Calculations on neutral antisite Co on the Hf sublattice (next to 4 Co and 4 Fe) in Hf<sub>3</sub>FeCo<sub>2</sub> in P-3m1 (cell size N<sub>atoms</sub> = 36) with r2SCAN+rVV10 yield a N(E) within ~0.4 eV of E<sub>F</sub> of 0.467 states/eV per atom, a spin polarization around the Fermi energy of 30.69 %, a total magnetization of the cell of 14.24 Bohr magnetons and a highest spin magnetic moment among all atomic sites of 1.995 Bohr magnetons.
Calculations on Ta3W4N7 in P-6m2 with v2-sregTM yield a N(E) within ~0.4 eV of E<sub>F</sub> of 0.419 states/eV per atom.
Calculations on Ge on the Si site in C54 TiSi<sub>2</sub> in Fddd (1/24 substitution) with hybrid DFT (HSE06) yield a N(E) within ~0.4 eV of E<sub>F</sub> of 0.291 states/eV per atom.
With DFT (PBEsol), we obtain for a neutral Pd vacancy (site 1 of 5) in Pd14AuBi in P4/mmm (32-atom cell) a N(E) within ~0.4 eV of E<sub>F</sub> of 1.269 states/eV per atom.